Computed values

Bi2MnO4 (P42/mbc); r²SCAN+rVV10; computed bandgap: 0.68 eV
Lu2Se3 (R-3m); DFT-HSE06; computed bandgap: 2.51 eV
Na4CuAgBi2 (C2/m); DFT-HSE06; computed bandgap: 0.84 eV
Sr3Ga3Ge2TaO14 (P321); DD-RSH-CAM with spin-orbit coupling; computed bandgap: 7.15 eV